Calculated properties

HSE06+D3 run on Hg₃Ga₃TeSe₂I₃ in P31m finished: frequency of the highest optical mode at Γ in the computed cell = 262.4 cm^-1, mixing energy relative to HgGaTeI and HgGaSeI in the P3m1 structure = -0.994 meV/atom
DFT-r2SCAN run on KRbGa₂F₆ in P1 finished: frequency of the highest optical mode at Γ in the computed cell = 590.6 cm^-1, mixing energy relative to RbGaF₃ and KGaF₃ in the P-1 structure = 2.274 meV/atom
MACE-MPA-0 (machine-learned potential) run on Cd3In3P3Se2S in Cm finished: frequency of the highest optical mode at Γ in the computed cell = 311.9 cm^-1, mixing energy relative to CdInPS and CdInPSe in the R3m structure = -1.918 meV/atom
DFT-r2SCAN run on MgSnO3 in P21/m finished: frequency of the highest optical mode at Γ in the computed cell = 725.0 cm^-1
DFT (LDA) run on Sn₂TeSe₂S₄ in C2 finished: frequency of the highest optical mode at Γ in the computed cell = 308.9 cm^-1
DFT-r2SCAN run on CsK₂LaI₆ in R3 finished: frequency of the highest optical mode at Γ in the computed cell = 132.8 cm^-1
DFT-PBEsol run on CdAl2S4 in I4/m finished: frequency of the highest optical mode at Γ in the computed cell = 484.5 cm^-1
DFT-PBEsol run on Ga₄AlP₃NSb in Cm finished: frequency of the highest optical mode at Γ in the computed cell = 659.4 cm^-1
DFT-PBEsol run on Ga8Sb5As3 in I-4m2 finished: frequency of the highest optical mode at Γ in the computed cell = 237.4 cm^-1, mixing energy relative to GaAs and GaSb in the F-43m structure = 29.02 meV/atom
DFT (LDA) run on Ca₂TiSnO₆ in Fm-3m finished: frequency of the highest optical mode at Γ in the computed cell = 899.4 cm^-1
MACE-MPA-0 (machine-learned potential) run on HfAuGa in F-43m finished: frequency of the highest optical mode at Γ in the computed cell = 171.6 cm^-1
DFT-HSE06 run on RbPbSbBr₅Cl in P1 (remark: doubtful: the cells may differ in a second way, such as a distortion that only some of them made, so their differences needn't come from the stated change) finished: frequency of the highest optical mode at Γ in the computed cell = 226.8 cm^-1, mixing energy relative to RbPbSbCl₆ and RbPbSbBr₆ in the P312 structure = -0.971 meV/atom
Stillinger-Weber (force field) run on Cd₃SeTe₂ in I-4m2 finished: frequency of the highest optical mode at Γ in the computed cell = 238.8 cm^-1
PET-OMat-S (machine-learned potential) run on Zr₃N₄ in Fd-3m finished: frequency of the highest optical mode at Γ in the computed cell = 758.1 cm^-1
DFT-r2SCAN run on InPSTe₃ in P1 finished: frequency of the highest optical mode at Γ in the computed cell = 516.0 cm^-1
DFT-PBEsol run on ordered Si₁.₇₅Ge₁.₂₅P₄ in P1 finished: frequency of the highest optical mode at Γ in the computed cell = 513.7 cm^-1, mixing energy relative to Si₃P₄ and Ge₃P₄ in the P31c structure = 1.717 meV/atom